{"compound": "gallium monoarsenide", "space_group": "F-43m", "system": "silicon on the gallium sublattice at the Ga core of a vacancy-type Frank partial, b = 1/3⟨111⟩, line direction ⟨110⟩, stacking fault on (111), lowest-energy core structure found, one defect per 16.0 Å of dislocation line", "method": "dielectric-dependent r²SCAN hybrid on r²SCAN geometries", "remark": "the same calculation in r2SCAN missed its lab check in Si; includes the potential of a charged line, which depends on the cell", "binding energy to the dislocation in charge state +1 (positive = attractive) [eV]": 0.56}
{"compound": "ZnO", "space_group": "P63mc", "system": "Sn on Zn's site at the perfect basal screw dislocation, Burgers vector 1/3⟨11-20⟩, line along ⟨11-20⟩, core structure: shuffle set, in the middle of a six-membered ring, one defect per 12.9 Å of line", "method": "HSE06 on r²SCAN geometries", "remark": "the same calculation in r2SCAN missed its lab check in Si; the core shifts or is rebuilt, so it depends on the defects' spacing", "binding energy to the dislocation in charge state +2 (positive = attractive) [eV]": 0.45}
{"compound": "indium monophosphide", "space_group": "F-43m", "system": "Si substituting for P at an undissociated screw dislocation, Burgers vector 1/2⟨110⟩, line along ⟨110⟩, core structure: glide set, reconstructed with a double period, one defect per 16.7 Å of line", "method": "dielectric-dependent r²SCAN hybrid on r²SCAN geometries", "remark": "the same calculation in r2SCAN missed its lab check in Si; the core shifts or is rebuilt, so it depends on the defects' spacing", "binding energy to the dislocation (positive = attractive) for a mid-gap Fermi level, charge state +1 at the core and -1 in the bulk [eV]": 0.82}
{"compound": "gallium mononitride", "space_group": "P6_3mc", "system": "interstitial Na at the threading screw (c-type) dislocation, Burgers vector b = [0001], ξ ∥ [0001], most stable core structure found, defect spacing of 10.4 Å along the dislocation line", "method": "dielectric-dependent r²SCAN hybrid on r²SCAN geometries", "remark": "the same calculation in r2SCAN missed its lab check in Si", "binding energy to the dislocation in charge state +1 (positive = attractive) [eV]": 1.81}
{"compound": "germanium", "space_group": "Fd-3m", "system": "Ag_i at the Lomer dislocation, Burgers vector 1/2⟨110⟩, line along ⟨110⟩, glide plane (001), core structure: 5/7 ring, one defect per 16.1 Å of line", "method": "HSE06 on r²SCAN geometries", "remark": "the same calculation in r2SCAN missed its lab check in Si; an electronic state is unsure; the crystal between the cell's cores is strongly sheared", "binding energy to the dislocation in charge state +1 (positive = attractive) [eV]": 1.11}
{"compound": "elemental silicon", "space_group": "Fd-3m", "system": "Ir substituting for Si at an undissociated screw dislocation, Burgers vector 1/2⟨110⟩, line along ⟨110⟩, core structure: glide set, reconstructed with a double period, one defect per 15.4 Å of line", "method": "DFT-r2SCAN", "remark": "this method missed its lab check", "binding energy to the dislocation (positive = attractive) for a mid-gap Fermi level, charge state -1 at the core and +1 in the bulk [eV]": 0.82, "binding energy to the dislocation in charge state 0 (positive = attractive) [eV]": 0.67, "binding energy to the dislocation in charge state -1 (positive = attractive) [eV]": 1.25}
{"compound": "SiC", "space_group": "P63mc", "system": "Mo on Si's site at the C core of the basal 30° Shockley partial, 4H polytype, Burgers vector 1/3⟨1-100⟩, line along ⟨11-20⟩, glide plane (0001), core structure: glide set, with its core atoms paired along the line, one defect per 12.3 Å of line", "method": "dielectric-dependent r²SCAN hybrid on r²SCAN geometries", "remark": "the same calculation in r2SCAN missed its lab check in Si", "binding energy to the dislocation in charge state 0 (positive = attractive) [eV]": 0.97}
{"compound": "platinum", "space_group": "Fm-3m", "system": "Ni solute substituting for Pt at the 60° dislocation with Burgers vector 1/2⟨110⟩, Burgers vector b = 1/2⟨110⟩, ξ = ⟨110⟩, glide on (111), linear defect density of 1 per 8.3 Å", "method": "r²SCAN on PBEsol geometries", "remark": "this method missed its lab check in other metals; relaxed with another moment than this method's", "dislocation binding energy Eb (Eb > 0 means attraction) [eV]": 0.05}
{"compound": "zinc monosulfide", "space_group": "F-43m", "system": "Mg_Zn at the S core of the 30° Shockley partial dislocation, Burgers vector 1/6⟨112⟩, line along ⟨110⟩, glide plane (111), core structure: glide set, unreconstructed, one defect per 15.2 Å of line", "method": "HSE06 on r²SCAN geometries", "remark": "the same calculation in r2SCAN missed its lab check in Si", "binding energy to the dislocation in charge state 0 (positive = attractive) [eV]": 0.22}
{"compound": "zinc telluride", "space_group": "F-43m", "system": "S_Te at the Zn core of the 30° Shockley partial dislocation, Burgers vector 1/6⟨112⟩, line along ⟨110⟩, glide plane (111), core structure: glide set, unreconstructed, one defect per 17.3 Å of line", "method": "dielectric-dependent r²SCAN hybrid on r²SCAN geometries", "remark": "the same calculation in r2SCAN missed its lab check in Si", "binding energy to the dislocation in charge state 0 (positive = attractive) [eV]": 0.21}
{"compound": "aluminium arsenide", "space_group": "F-43m", "system": "Al vacancy at the As-core 90° Shockley partial, Burgers vector 1/6⟨112⟩, line along ⟨110⟩, glide plane (111), core structure: glide set, with the double-period reconstruction, one defect per 16.1 Å of line", "method": "dielectric-dependent r²SCAN hybrid on r²SCAN geometries", "remark": "the same calculation in r2SCAN missed its lab check in Si; includes the potential of a charged line, which depends on the cell", "binding energy to the dislocation (positive = attractive) for a mid-gap Fermi level, charge state -3 at the core and -2 in the bulk [eV]": 1.97}
{"compound": "gold", "space_group": "Fm-3m", "system": "Y solute substituting for Au at the 60° dislocation with Burgers vector 1/2⟨110⟩, Burgers vector b = 1/2⟨110⟩, ξ = ⟨110⟩, glide on (111), linear defect density of 1 per 8.7 Å", "method": "r²SCAN on PBEsol geometries", "remark": "this method missed its lab check in other metals", "dislocation binding energy Eb (Eb > 0 means attraction) [eV]": 0.29}
{"compound": "gallium(III) antimonide", "space_group": "F-43m", "system": "Be substituting for Ga at the Ga core of a 90° Shockley partial, Burgers vector 1/6⟨112⟩, line along ⟨110⟩, glide plane (111), core structure: glide set, with the double-period reconstruction, one defect per 17.3 Å of line", "method": "dielectric-dependent r²SCAN hybrid on r²SCAN geometries", "remark": "the same calculation in r2SCAN missed its lab check in Si; only the best place tried, as it's hardly bound or is repelled; includes the potential of a charged line, which depends on the cell; an electronic state is unsure", "binding energy to the dislocation in charge state -1 (positive = attractive) [eV]": -0.19}
{"compound": "aluminium nitride", "space_group": "P6_3mc", "system": "carbon on the aluminum sublattice at a threading screw dislocation with b = [0001], Burgers vector b = [0001], ξ ∥ [0001], most stable core structure found, defect spacing of 10.0 Å along the dislocation line", "method": "DFT-r2SCAN", "remark": "this method missed its lab check in Si", "binding energy to the dislocation in charge state +1 (positive = attractive) [eV]": 5.72, "binding energy to the dislocation in charge state 0 (positive = attractive) [eV]": 6.21, "binding energy to the dislocation in charge state -1 (positive = attractive) [eV]": 7.03}
{"compound": "gallium monophosphide", "space_group": "F-43m", "system": "P-site Si at a perfect 60° dislocation with P core, Burgers vector 1/2⟨110⟩, line along ⟨110⟩, glide plane (111), core structure: glide set, with a 5/7 ring and a single period, one defect per 15.4 Å of line", "method": "dielectric-dependent r²SCAN hybrid on r²SCAN geometries", "remark": "the same calculation in r2SCAN missed its lab check in Si; includes the potential of a charged line, which depends on the cell", "binding energy to the dislocation (positive = attractive) for a mid-gap Fermi level, charge state +1 at the core and -1 in the bulk [eV]": 0.92}
{"compound": "ZnSe", "space_group": "F-43m", "system": "Se vacancy at the perfect screw dislocation, Burgers vector 1/2⟨110⟩, line along ⟨110⟩, lowest core structure found, one defect per 16.0 Å of line", "method": "HSE06 on r²SCAN geometries", "remark": "the same calculation in r2SCAN missed its lab check in Si; the core shifts or is rebuilt, so it depends on the defects' spacing", "defect–dislocation binding energy at EF = EV + 0.13 eV, positive for attraction [eV]": 1.33, "defect–dislocation binding energy at EF = EV + 2.31 eV, positive for attraction [eV]": 1.50}